| Formula | Case | Method | Remark | Energy released on binding 2 free H atoms at constant charge 0 [eV] | Binding energy (positive if bound) relative to 2 free H atoms (Fermi level at the CBM of orthorhombic Hf0.5Zr0.5O2) [eV] |
|---|---|---|---|---|---|
| V_O–2H complex near the o-Hf0.5Zr0.5O2(100)/a-SiO2 interface | a-SiO2 side of interface 1, d = 5.7 Å | HSE06 | one site in one model; not checked against measurements | 6.02 | 6.02 |